Calculated properties

[r2SCAN+rVV10] O vacancy near the interface of SiO2 on Si-strained Si0.75Ge0.25(001), 5.7 Å into the amorphous SiO2 from interface 1, total charge 0, reaction: Si-Si + NH3 → Si-NH2 + H-Si (remark: one path at one site in one model; an end point may not be fully relaxed; may include a change elsewhere in the stack; not checked against measurements): relative energy of the initial state (zero: separated neutral site and NH3 gas molecule) = -0.62 eV, transition-state energy, ETS, with the bare neutral site and NH3 in the gas phase as the energy zero = 0.58 eV, relative energy of the final state (zero: separated neutral site and NH3 gas molecule) = -1.63 eV